[PET-OMat-S (machine-learned potential)] V₂RhNi intermetallic (P4/mmm, No. 123) (remark: without LO-TO splitting): highest-frequency Γ mode without LO–TO splitting = 260 cm^-1
[PET-MAD-S 1.6 (machine-learned potential)] Cu₄In₃Bi intermetallic (Pmm2, No. 25): atomic volume = 19 Å3/atom
[RS-DDH] C₂₆H₁₀F₄S₄ (P2₁/c, No. 14), external pressure of 1.5 GPa: theoretical bandgap energy = 3.2 eV
[r2SCAN] Ni₅Cu₂Sn intermetallic (I4/mmm, No. 139): electronic DOS in a window of about ±0.2 eV centered on the Fermi energy = 0.898 states/eV per atom
[PET-OMat-S (machine-learned potential)] Ba₃SrCo₂O₉ (barium strontium cobalt oxide) (P3̄m1, No. 164): lowest optical phonon frequency at Γ (imaginary shown as negative) = -259.7 cm^-1
[mBEEF] Ti2Cu3 (Cmcm): magnetic moment per atom = 0.3 Bohr magnetons per atom
[r2SCAN] calcium zirconium trioxide (CaZrO₃) (P4/mbm, No. 127): effective mass of electrons = 0.57 m_0
[r2SCAN] NiVO₄ (nickel vanadium oxide) (P2/c, No. 13), external pressure of 4.5 GPa: electronic DOS in a window of about ±0.4 eV centered on the Fermi energy = 0.287 states/eV per atom, spin polarization ratio near the Fermi energy = 83.65 %, max. atomic spin moment m_s = 0.891 μ_B